DFT results

Within r2SCAN meta-GGA, Zr7WB16 (P6/mmm) is found to have a rigidity modulus of 231 GPa and a Young's modulus E of 531 GPa. Within HSE06 hybrid DFT, KYNb2Cl12 (P4/mcc) is found to have a calculated bandgap of 2.6 eV.